CdSeO3 [Pnma] by r²SCAN shifted to the HSE06 gap -> zero-frequency electronic refractive index 1.97, high-frequency relative permittivity 3.88, n at 589 nm 2.01, double refraction at long wavelengths 0.128, Δn at 589 nm 0.136, Abbe number 33